First-principles data

Task: estimate the HSEsol result for the Ti5Se4 (0 0 1) surface [I4/m, tetragonal] (t_film = 3.4 Å) (remark: doubtful: the gap is so narrow that the bands may be crossed or inverted).
Answer: computed Eg (direct) 0.104 eV

Task: estimate the GGA-PBEsol result for AuPd2Fe [P4/mmm, tetragonal].
Answer: elastic stiffness coefficient c12 120.2 GPa, elastic stiffness coefficient c13 163.1 GPa, elastic stiffness coefficient c33 240.8 GPa, elastic stiffness coefficient c44 81.23 GPa, maximum spin magnetic moment on a single atom 3.075 μ_B and polycrystalline Poisson's ratio ν (Hill average) 0.355

Task: estimate the optB88-vdW result for a (001) film of La2SnO (about 9 Å thick (on the ordered crystal's own axes)).
Answer: electron work function 2.80 eV

Task: estimate the r²SCAN result for a substitutional Ge impurity at the As site (site 1 of 2) in ordered Ca4As2.5P0.5 [I-4, tetragonal] (1 out of 10).
Answer: substitutional energy 1.68 eV

Q: What does PET-MAD-S 1.6 (machine-learned potential) give for S substituting for Se in In2GaTe2Se [C2] (1 in 5)?
A: The substitutional energy is 0.03 eV.

Task: estimate the GGA-PBEsol result for Al2Nb3ZrC2 [P3m1, trigonal].
Answer: density of electronic states g(E) within roughly 0.4 eV on either side of the Fermi level 0.365 states/eV per atom

Task: estimate the r²SCAN result for the (110) surface of Ir4CuAl5 [P4/mmm] (6.3 Å film).
Answer: density of electronic states g(E) within roughly 0.2 eV on either side of the Fermi level 0.472 states/eV per atom

Q: What does GGA-PBEsol give for a neutral vacancy on the Y sublattice (14-fold site) in GaRu4Y5 [P4/mmm, tetragonal] (40-atom simulation cell, with respect to the elemental phases) (remark: doubtful: a label or description may not fit the structure that was computed)?
A: The defect formation enthalpy ΔHf is 3.25 eV.

Q: What does PBEsol+DMFT give for a substitutional Mn impurity at the Ge site in β-MoGe2 (with 10% manganese)?
A: The largest long-lived d-shell local moment in the paramagnetic state is 3.415 μ_B and the max. d-shell μ_inst is 3.611 μ_B.

Task: estimate the LDA result for U3Si [I4/mcm].
Answer: density of electronic states g(E) within roughly 0.2 eV on either side of the Fermi level 2.244 states/eV per atom

Task: estimate the r²SCAN result for a substitutional Cd impurity at the Ca site in ordered Ba0.5Sr0.25Ca0.25 [F-43m, cubic] (1 out of 8).
Answer: lattice parameter a 9.563 Å, average nearest-neighbor distance at the 8-coordinate dopant site 3.928 Å and per-atom volume change ΔV/V0 -2.514 %

Task: estimate the LDA result for the CuSrGe (1 1 0) surface [I4_1md, tetragonal] (t_film = 12.1 Å) (remark: doubtful: it includes the strain energy of another functional's geometry).
Answer: surface energy σ 0.96 J/m2

Task: estimate the HISS result for the PdBaO3 (0 1 0) surface [C2/m, monoclinic] (t_film = 11.3 Å).
Answer: IP 6.75 eV

Task: estimate the HISS+SOC result for the ordered Mg0.2Cd0.4Zn0.4S (0 1 0) surface [Cm, monoclinic] (t_film = 5.9 Å).
Answer: IP 7.00 eV

Q: What does rVV10 give for I substituting for Se (site 3 of 4) in 6R-TaSe2 [R3m] (1 in 16)?
A: The density of electronic states g(E) within roughly 0.4 eV on either side of the Fermi level is 0.483 states/eV per atom.

Task: estimate the LDA result for the Bi2BaO6 (11-20) surface [P-31m, trigonal] (t_film = 5.6 Å).
Answer: EA 6.49 eV